HISS gives the (V_O + F) complex near the interface of a HfO2/SiO2 stack on a Si(001) substrate (0.1 Å into amorphous SiO2 from interface 1, the upper Si(001) face against SiO2) (remark: one site in one model; not checked against measurements) a defect passivation energy with chemical potentials set by F2 molecules (Fermi energy at Si midgap, negative if exothermic) of -3.64 eV and a reaction energy for passivation by HF with release of 1/2 H2 (EF at Si mid-gap, negative = exothermic) of -0.59 eV.